At the HSE06 level, B2 HfRh shows a theoretical bandgap of 0.00 eV. As measured, HfRh (phase not stated) has a band gap of 0 eV (a metal, no gap).
According to PET-OMat-S (machine-learned potential), Mg3Pb2S6Sn (space group P3m1, No. 156) has a G_H of 34.73 GPa, an aggregate Young's modulus Y (VRH) of 87.40 GPa, an elastic stiffness constant C11 of 94.96 GPa, an elastic stiffness constant C12 of 37.16 GPa, an elastic stiffness constant C13 of 41.64 GPa and an elastic stiffness constant C33 of 114.4 GPa.
At the MACE-MPA-0 (machine-learned potential) level, HgMg2SSe3Zn (space group Cm, No. 8) (external pressure of 4.5 GPa) shows a cell volume per atom of 24.2 Å³/atom.
According to MACE-MPA-0 (machine-learned potential), LaIrCoO6 (space group P312) (at 8 GPa) has a cell volume per atom of 12.4 Å³/atom.
At the PBEsol level, Al2Ga3N4P (space group R3m, No. 160) (+1.2% uniaxial deformation along [0001]) shows a density of states within about 0.2 eV of the Fermi energy of 0.097 states/eV per atom, an E_strain of 1.780 meV per atom and a longitudinal stress in uniaxial tension (+) or compression (−) of 3.465 GPa.
At the PBEsol+U level, Ir3PdSc2Si4 (space group P-4m2, No. 115) (fixed La2Ir3PdSi4 cell) shows a density of states within about 0.2 eV of the Fermi energy of 0.556 states/eV per atom.
At the LDA level, Ge2NbW2 (space group P4/mbm, No. 127) (fixed Hf2NbGe2 cell) shows a density of states within about 0.2 eV of the Fermi energy of 0.887 states/eV per atom.
According to vdW-DF2, Cu4Mo (space group I4/m, No. 87) has a cell volume per atom of 14.0 Å³/atom.
According to HSE06, Pb6S2SeTe3 (space group C2/m, No. 12) (biaxially strained by +1.5% in the (001) plane) has a theoretical bandgap of 1.00 eV.
According to r2SCAN, MgNi4Si3Y2 (space group P-4m2, No. 115) (biaxially strained by +1.5% in the (110) plane) has a density of states within about 0.2 eV of the Fermi energy of 0.631 states/eV per atom, an E_strain of 4.175 meV per atom and a direction-averaged in-plane stress σ_ip (positive for tension) of 2.879 GPa.
According to r2SCAN, SrAu2GeS2Se2 (space group P21212) (P21212 order with 46% unlike pairs) (remark: doubtful: the cells may differ in a second way, such as a distortion that only some of them made, so their differences needn't come from the stated change) has an energy relative to the ordered C2 structure of -16.37 meV per atom.
According to PBEsol, RhTiV (space group P2/c, No. 13) (external pressure of 10 GPa) has a cell volume per atom of 13.4 Å³/atom.
According to HSE06, CsNa2Sb (space group R3m) has a ΔH_f of -0.46 eV atom⁻¹.
At the PBEsol level, CoCu2Ta (space group Pmmn, No. 59) shows a cell volume per atom of 12.4 Å³/atom.
At the PET-OMat-S (machine-learned potential) level, AgPt3Rh4 (space group P2/m, No. 10) (remark: without LO-TO splitting) shows a highest phonon wavenumber at q = 0 (without LO–TO splitting) of 226 cm⁻¹.
According to PET-MAD-S 1.6 (machine-learned potential), Sn7Si5 (space group Pm) has a frequency of the lowest Γ-point optical mode (negative values denote imaginary frequencies) of 39.17 cm⁻¹.
According to MACE-MPA-0 (machine-learned potential), Li3Sc4Zn (space group P4/mmm, No. 123) has an incompressibility of 39 GPa.
According to MS0, Re7V2 (space group P-3m1, No. 164) (biaxially strained by -2.4% in the (0001) plane) has a density of states within about 0.2 eV of the Fermi energy of 0.711 states/eV per atom.
At the rev-vdW-DF2 level, SeTe2 (space group R3m, No. 160) (biaxially strained by -1.2% in the (0001) plane) shows an E_strain of 2.039 meV per atom and a direction-averaged in-plane stress σ_ip (positive for tension) of -0.874 GPa.
According to PBEsol+DMFT, BNiTa (space group Cmcm, No. 63) (external pressure of 8 GPa) has a largest screened d-shell local moment in the paramagnetic phase of 0.060 μ_B, a largest equal-time local magnetic moment of any d shell of 1.040 μ_B and a quasiparticle mass renormalisation of 1.181.
At the r2SCAN level, Al2As5In2Sc (space group R3m, No. 160) shows a theoretical minimum direct energy gap of 0.920 eV.
According to OFR2, AuKSe2Te (space group C2/c, No. 15) has a cell volume per atom of 29.2 Å³/atom.
According to MS-PBEl, Mo2Co5Ir (space group Amm2) (remark: doubtful: it includes the strain energy of another functional's geometry) has a ΔH_f of -0.08 eV atom⁻¹.
According to BEEF-vdW, Fe2Ni3Pt2 (space group Cmmm, No. 65) (+1% uniaxial deformation along [100]) has a density of states within about 0.2 eV of the Fermi energy of 1.081 states/eV per atom, a spin polarization near the Fermi level of -58.74 % and a maximum atom-resolved spin moment of 2.663 μ_B.